First-principles data

With DFT (PBE), we obtain for hexagonal NiB in P6₃/mmc, No. 194 a net moment of 0.00 μB per atom. Calculations on SrCuSi in P-6m2 with DFT (r2SCAN) yield a net moment of 0.00 μB per atom. Calculations on orthorhombic LuSrAgTe₃ in Cmcm, No. 63 with r2SCAN+rVV10 yield a net moment of 0.00 μB per atom. Calculations on 1T-TiSeS with r2SCAN+rVV10 yield a net moment of 0.00 μB per atom. Calculations on TiO₂(B) in C2/m, No. 12 with hybrid DFT (HSE06) yield a net moment of 0.00 μB per atom. Calculations on elpasolite AlNaK₂F₆ with r2SCAN+U yield a net moment of 0.00 μB per atom. Calculations on triclinic O₂H₄SeBr₂ in P1, No. 1 with r2SCAN+D4 yield a net moment of 0.00 μB per atom. With r2SCAN+U, we obtain for triclinic CrAgF₅ in P-1, No. 2 a net moment of 0.00 μB per atom. With r2SCAN+rVV10, we obtain for orthorhombic Co₂Na₂O₅ in Ccc2, No. 37 a net moment of 0.00 μB per atom. Calculations on monoclinic ordered AgTe₀.₅S₁.₅ in Cc, No. 9 with r2SCANh yield a net moment of 0.00 μB per atom. With r2SCAN+rVV10, we obtain for trigonal Bi₂Ag₃Cs₃ in P-3m1, No. 164 a net moment of 0.00 μB per atom. With r2SCAN+U+rVV10, we obtain for monoclinic Fe₂Cs₃Cl₇F₂ in Cm, No. 8 a net moment of 0.00 μB per atom.